First-principles data

At the transition-state theory on HSE06-D3(BJ)//r2SCAN+rVV10 level, the etch step (*Si)2(*SiH)SiI + HI(g) → (*Si)(*SiH)SiI2 + *SiH (HI breaking the Si-Si back bond) on hydrogen-passivated Si(100)-2×1 surface with one hydrogen atom on each dimer atom (1.18 nm² supercell) (remark: r2SCAN+rVV10 missed its lab check on barriers; a lower path may exist) shows a log10 of the rate of crossing the barrier in s⁻¹ (from the gas at 1 Torr, per free site, 25 °C) of -19.1, a log10 of the rate of crossing the barrier in s⁻¹ (from the gas at 1 Torr, per free site, 250 °C) of -9.7, a log10 of the rate of crossing the barrier in s⁻¹ (from the gas at 1 Torr, per free site, 600 °C) of -4.6, a log10 of the rate constant of crossing the barrier in s⁻¹ (from the adsorbed state, 25 °C) of -13.7, a log10 of the rate constant of crossing the barrier in s⁻¹ (from the adsorbed state, 250 °C) of -2.6 and a log10 of the rate constant of crossing the barrier in s⁻¹ (from the adsorbed state, 600 °C) of 3.3. According to transition-state theory on rev-vdW-DF2//r2SCAN+rVV10, the reaction O-AlMeCl* + H2O2 → O-AlCl(OMe)* + H2O (oxidant's insertion; following O-H* + AlMe2Cl → O-AlMeCl* + CH4; the grafted Al is bonded to one O and one OH of the surface) on α-cristobalite SiO$_2$(101) surface with 4.9 single silanol groups/nm² (1.63 nm² surface cell) (remark: not checked against measurements; a higher saddle may lie on the way) has a log10 of the rate of crossing the barrier in s⁻¹ (from the gas at 1 Torr, per free site, 100 °C) of -1.8, a log10 of the rate of crossing the barrier in s⁻¹ (from the gas at 1 Torr, per free site, 200 °C) of -1.2, a log10 of the rate of crossing the barrier in s⁻¹ (from the gas at 1 Torr, per free site, 300 °C) of -0.7, a log10 of the rate of crossing the barrier in s⁻¹ (from the gas at 1 Torr, per free site, 400 °C) of -0.4, a log10 of the rate constant of crossing the barrier in s⁻¹ (from the adsorbed state, 100 °C) of -0.8 and a log10 of the rate constant of crossing the barrier in s⁻¹ (from the adsorbed state, 200 °C) of 2.1. According to transition-state theory on RPBE//r2SCAN+rVV10, the etch step CH3Cl(g) → CH3 (on 1 As) + Cl (on 1 Ga) (CH3Cl breaking its C-Cl bond) on clean GaAs(110) surface (1.35 nm² supercell) (remark: not checked against measurements) has a log10 of the rate of crossing the barrier in s⁻¹ (from the gas at 1 Torr, per free site, 25 °C) of -14.3, a log10 of the rate of crossing the barrier in s⁻¹ (from the gas at 1 Torr, per free site, 250 °C) of -7.3 and a log10 of the rate of crossing the barrier in s⁻¹ (from the gas at 1 Torr, per free site, 600 °C) of -3.4. According to transition-state theory on RPBE//r2SCAN+rVV10, the reaction SiH3CH3(g) + H* → SiH2CH3* + H2(g) (exchange with a surface group; the two bonds swap partners) at a surface Ge atom on H-covered Ge(111) (1.25 nm² cell) (remark: not checked against measurements) has a log10 of the rate of crossing the barrier in s⁻¹ (from the gas at 1 Torr, per free site, 300 °C) of -19.6, a log10 of the rate of crossing the barrier in s⁻¹ (from the gas at 1 Torr, per free site, 400 °C) of -16.3 and a log10 of the rate of crossing the barrier in s⁻¹ (from the gas at 1 Torr, per free site, 500 °C) of -13.8. At the transition-state theory on RPBE//r2SCAN+rVV10 level, the reaction O-Sn(NMe2)3* + H2O → O-Sn(NMe2)2(OH)* + HNMe2 (co-reactant's ligand exchange; following O-H* + Sn(NMe2)4 → O-Sn(NMe2)3* + HNMe2; the grafted Sn is bonded to two O of the surface) on hydroxylated monoclinic HfO2(-111), with 2.3 terminal OH and 2.3 bridging OH per nm² (1.31 nm² cell) (remark: r2SCAN+rVV10 missed its lab check on barriers; a higher saddle may lie on the way; the barrier may be largely the molecule's release from another site) shows a log10 of the rate of crossing the barrier in s⁻¹ (from the gas at 1 Torr, per free site, 300 °C) of 1.1, a log10 of the rate of crossing the barrier in s⁻¹ (from the gas at 1 Torr, per free site, 400 °C) of 1.3, a log10 of the rate constant of crossing the barrier in s⁻¹ (from the adsorbed state, 100 °C) of 4.2, a log10 of the rate constant of crossing the barrier in s⁻¹ (from the adsorbed state, 200 °C) of 6.3, a log10 of the rate constant of crossing the barrier in s⁻¹ (from the adsorbed state, 300 °C) of 7.6 and a log10 of the rate constant of crossing the barrier in s⁻¹ (from the adsorbed state, 400 °C) of 8.5. At the transition-state theory on RPBE//r2SCAN+rVV10 level, the etch step (*Ge)2(*SiH)Ge• + IF5(g) → (*Ge)2(*SiH)GeF + IF4(g) (the dangling bond taking F from IF5) on (2×1)-reconstructed Si$_{0.5}$Ge$_{0.5}$(100) surface with each dimer atom terminated by one hydrogen atom (1.22 nm² supercell) (remark: r2SCAN+rVV10 missed its lab check on barriers; a barrierless path may exist; one random arrangement of the alloy; semilocal DFT tends to lower or remove radicals' barriers) shows a log10 of the rate of crossing the barrier in s⁻¹ (from the gas at 1 Torr, per free site, 25 °C) of 0.5, a log10 of the rate of crossing the barrier in s⁻¹ (from the gas at 1 Torr, per free site, 250 °C) of 1.3 and a log10 of the rate of crossing the barrier in s⁻¹ (from the gas at 1 Torr, per free site, 600 °C) of 2.0. At the transition-state theory on HSE06-D3(BJ)//r2SCAN+rVV10 with a CCSD(T) cluster correction level, the reaction N-Zr(C5H5)(NH2)2* + NH3 → N-Zr(NH2)3* + CpH (co-reactant's ligand exchange; following N-H* + ZrCp(NMe2)3 → N-Zr(C5H5)(NMe2)2* + HNMe2 and then N-Zr(C5H5)(NMe2)2* + NH3 → N-Zr(C5H5)(NH2)(NMe2)* + HNMe2 and then N-Zr(C5H5)(NH2)(NMe2)* + NH3 → N-Zr(C5H5)(NH2)2* + HNMe2; the grafted Zr is bonded to one NH of the surface) on β-Si3N4(0001) with 6.0 NH2 and 6.0 NH per nm² (1.50 nm² cell) (remark: r2SCAN+rVV10 missed its lab check on barriers; a higher saddle may lie on the way) shows a log10 of the rate of crossing the barrier in s⁻¹ (from the gas at 1 Torr, per free site, 100 °C) of -16.9, a log10 of the rate of crossing the barrier in s⁻¹ (from the gas at 1 Torr, per free site, 200 °C) of -12.7, a log10 of the rate of crossing the barrier in s⁻¹ (from the gas at 1 Torr, per free site, 300 °C) of -10.0, a log10 of the rate of crossing the barrier in s⁻¹ (from the gas at 1 Torr, per free site, 400 °C) of -8.0, a log10 of the rate constant of crossing the barrier in s⁻¹ (from the adsorbed state, 100 °C) of -14.5 and a log10 of the rate constant of crossing the barrier in s⁻¹ (from the adsorbed state, 200 °C) of -8.4. At the transition-state theory on r2SCAN+rVV10 level, the reaction Al(CH3)3(g) → Al(CH3)2* + CH3* (dissociative adsorption) at the two atoms of one dimer (bare As and bare As) on clean AlAs(001)-c(4×4)β surface (centrally placed dimer of its block, 1.28 nm² slab cell) (remark: this method missed its lab check on barriers) shows a log10 of the rate of crossing the barrier in s⁻¹ (from the gas at 1 Torr, per free site, 400 °C) of -5.4, a log10 of the rate of crossing the barrier in s⁻¹ (from the gas at 1 Torr, per free site, 550 °C) of -4.2, a log10 of the rate of crossing the barrier in s⁻¹ (from the gas at 1 Torr, per free site, 700 °C) of -3.4, a log10 of the rate constant of crossing the barrier in s⁻¹ (from the adsorbed state, 400 °C) of 1.3, a log10 of the rate constant of crossing the barrier in s⁻¹ (from the adsorbed state, 550 °C) of 3.2 and a log10 of the rate constant of crossing the barrier in s⁻¹ (from the adsorbed state, 700 °C) of 4.6. According to transition-state theory on HSE06-D3(BJ)//r2SCAN+rVV10, the reaction O-SiH3* + H2O → O-SiH2(OH)* + H2 (co-reactant's ligand exchange; following O-H* + SiH3(NiPr2) → O-SiH3* + HNiPr2; the grafted Si is bonded to one O of the surface) on hydroxylated α-Al2O3(0001), with 15.3 bridging OH per nm² (1.37 nm² cell) (remark: r2SCAN+rVV10 missed its lab check on barriers) has a log10 of the rate of crossing the barrier in s⁻¹ (from the gas at 1 Torr, per free site, 100 °C) of -12.2, a log10 of the rate of crossing the barrier in s⁻¹ (from the gas at 1 Torr, per free site, 200 °C) of -9.5, a log10 of the rate of crossing the barrier in s⁻¹ (from the gas at 1 Torr, per free site, 300 °C) of -7.6, a log10 of the rate of crossing the barrier in s⁻¹ (from the gas at 1 Torr, per free site, 400 °C) of -6.4, a log10 of the rate constant of crossing the barrier in s⁻¹ (from the adsorbed state, 100 °C) of -9.8 and a log10 of the rate constant of crossing the barrier in s⁻¹ (from the adsorbed state, 200 °C) of -5.4. At the transition-state theory on HSE06-D3(BJ)//r2SCAN+rVV10 level, the etch step (*C)3Si• + CH3Cl(g) → (*C)3SiCl + CH3(g) (the dangling bond taking Cl from CH3Cl) on 4H-SiC(0001), with one H on each top Si atom (0.98 nm² cell) (remark: this method missed its lab check on barriers; on the hexagonally stacked one of this polytype's two terraces; semilocal DFT tends to lower or remove radicals' barriers) shows a log10 of the rate of crossing the barrier in s⁻¹ (from the gas at 1 Torr, per free site, 25 °C) of 4.4, a log10 of the rate of crossing the barrier in s⁻¹ (from the gas at 1 Torr, per free site, 250 °C) of 3.9, a log10 of the rate of crossing the barrier in s⁻¹ (from the gas at 1 Torr, per free site, 600 °C) of 3.9, a log10 of the rate constant of crossing the barrier in s⁻¹ (from the adsorbed state, 25 °C) of 9.9, a log10 of the rate constant of crossing the barrier in s⁻¹ (from the adsorbed state, 250 °C) of 10.7 and a log10 of the rate constant of crossing the barrier in s⁻¹ (from the adsorbed state, 600 °C) of 11.2. According to transition-state theory on RPBE//r2SCAN+rVV10, the ligand transfer F* + Ga(CH3)3 → CH3* + GaF(CH3)2, which hands CH3 to a top Zr atom (originally bonded to 5 F and 3 O) on F-terminated m-ZrO$_2$($\bar{1}$11) (18.0 F nm⁻²) (surface unit cell of 1.33 nm²) (remark: r2SCAN+rVV10 missed its lab check on barriers; a lower path may exist; the starting site has a lower form; the surface is metastable, as it has a lower form) has a log10 of the rate of crossing the barrier in s⁻¹ (from the gas at 1 Torr, per free site, 150 °C) of -15.2, a log10 of the rate of crossing the barrier in s⁻¹ (from the gas at 1 Torr, per free site, 250 °C) of -12.4 and a log10 of the rate of crossing the barrier in s⁻¹ (from the gas at 1 Torr, per free site, 350 °C) of -10.5. According to transition-state theory on RPBE//r2SCAN+rVV10, the etch step CH3Cl(g) → CH3 (on 1 Ti) + Cl (on 1 Ti) (CH3Cl breaking its C-Cl bond) on clean TiN(100) (surface unit cell of 1.16 nm²) (remark: not checked against measurements; its electronic state is in doubt) has a log10 of the rate of crossing the barrier in s⁻¹ (from the gas at 1 Torr, per free site, 25 °C) of -6.8, a log10 of the rate of crossing the barrier in s⁻¹ (from the gas at 1 Torr, per free site, 250 °C) of -2.6 and a log10 of the rate of crossing the barrier in s⁻¹ (from the gas at 1 Torr, per free site, 600 °C) of -0.1. At the transition-state theory on HSE06-D3(BJ)//r2SCAN+rVV10 level, the etch step (*C)3CH + H2O(g) → (*C)2CH(OH) + *CH (H2O breaking the C-C back bond) on diamond(111), with one H on each top C atom (0.88 nm² cell) (remark: r2SCAN+rVV10 missed its lab check on barriers) shows a log10 of the rate of crossing the barrier in s⁻¹ (from the gas at 1 Torr, per free site, 25 °C) of -108.0, a log10 of the rate of crossing the barrier in s⁻¹ (from the gas at 1 Torr, per free site, 250 °C) of -60.3, a log10 of the rate of crossing the barrier in s⁻¹ (from the gas at 1 Torr, per free site, 600 °C) of -34.9 and a log10 of the rate constant of crossing the barrier in s⁻¹ (from the adsorbed state, 25 °C) of -102.4. At the transition-state theory on ωB97M-V//r2SCAN+rVV10 level, the ligand transfer F* + SiCl2(CH3)2 → Cl* + SiFCl(CH3)2, which hands Cl to a top Zr atom (originally bonded to 6 F) on ZrF$_4$($\bar{1}$11) in the β phase (surface unit cell of 1.80 nm²) (remark: r2SCAN+rVV10 missed its lab check on barriers; the barrier may be largely the molecule's release from another site) shows a log10 of the rate of crossing the barrier in s⁻¹ (from the gas at 1 Torr, per free site, 150 °C) of -4.9, a log10 of the rate of crossing the barrier in s⁻¹ (from the gas at 1 Torr, per free site, 250 °C) of -3.9, a log10 of the rate of crossing the barrier in s⁻¹ (from the gas at 1 Torr, per free site, 350 °C) of -3.2, a log10 of the rate constant of crossing the barrier in s⁻¹ (from the adsorbed state, 150 °C) of -0.7, a log10 of the rate constant of crossing the barrier in s⁻¹ (from the adsorbed state, 250 °C) of 1.7 and a log10 of the rate constant of crossing the barrier in s⁻¹ (from the adsorbed state, 350 °C) of 3.4. According to transition-state theory on HSE06-D3(BJ)//r2SCAN+rVV10, the etch step *GeCl2 + HCl(g) → *GeCl2-Cl + H (on 1 O) (HCl splitting its H-Cl bond; once the site has reacted with 2 HCl) on pristine rutile GeO$_2$(110) (1.07 nm² supercell) (remark: not checked against measurements; sensitive to the slab's thickness) has a log10 of the rate of crossing the barrier in s⁻¹ (from the gas at 1 Torr, per free site, 25 °C) of -9.9, a log10 of the rate of crossing the barrier in s⁻¹ (from the gas at 1 Torr, per free site, 250 °C) of -4.7, a log10 of the rate of crossing the barrier in s⁻¹ (from the gas at 1 Torr, per free site, 600 °C) of -1.8, a log10 of the rate constant of crossing the barrier in s⁻¹ (from the adsorbed state, 25 °C) of -8.5, a log10 of the rate constant of crossing the barrier in s⁻¹ (from the adsorbed state, 250 °C) of 0.2 and a log10 of the rate constant of crossing the barrier in s⁻¹ (from the adsorbed state, 600 °C) of 4.8. According to transition-state theory on HSE06-D3(BJ)//r2SCAN+rVV10, the reaction GaCl3(g) → GaCl2* + Cl* (dissociative adsorption) at two atoms of one trimer (bare As and bare As) on bare InAs(111)B-(2×2) (surface cell area 1.92 nm²) (remark: r2SCAN+rVV10 missed its lab check on barriers) has a log10 of the rate of crossing the barrier in s⁻¹ (from the gas at 1 Torr, per free site, 400 °C) of -0.5, a log10 of the rate of crossing the barrier in s⁻¹ (from the gas at 1 Torr, per free site, 550 °C) of 0.0, a log10 of the rate of crossing the barrier in s⁻¹ (from the gas at 1 Torr, per free site, 700 °C) of 0.3, a log10 of the rate constant of crossing the barrier in s⁻¹ (from the adsorbed state, 400 °C) of 1.8, a log10 of the rate constant of crossing the barrier in s⁻¹ (from the adsorbed state, 550 °C) of 3.8 and a log10 of the rate constant of crossing the barrier in s⁻¹ (from the adsorbed state, 700 °C) of 5.2.